First-principles data

r²SCAN gives galena (lead sulphide) (Fm$\bar{3}$m, #225) (ε_[110] = -0.5%, uniaxial) an E$_{strained}$ − E$_{unstrained}$ of 0.135 meV per atom and a uniaxial stress (tension positive) of -0.326 GPa.